Computed values

Calculations on a free-standing (100) film of 6 cation layers cut from polar orthorhombic (Pca21) ZrO2 (polar axis c, 1×2 cell, bare, doped with 1 Si for Zr per 51 Å² cell, dopants in the middle layers) with one-shot HSE06 on r²SCAN+rVV10 orbitals and geometries (remark: not checked against measurements; includes the doped film's leaving its phase) yield a solution energy (taking up α-cristobalite and giving off monoclinic ZrO2) of 0.582 eV per Si.